Computed values

| Crystal | Symmetry | System | Functional | Remark | Directional harmonic mean hole mass ⟨1/mh*⟩⁻¹ [m_0] |
|---|---|---|---|---|---|
| In2GaAlO6 | Cm | +2% biaxial strain in the (001) plane | LDA | doubtful | 1.764 |